Computed values

NiAs-type TiSe in P63/mmc, (11-20) surface, 5.0 Å film by PBEsol -> E_surf 1.2 J m⁻²
AuCu4Sn3 in Pmm2, Pt substituting for Au, 1 in 4 by PET-MAD-S 1.6 (machine-learned potential) -> substitution energy E_sub 0.0 eV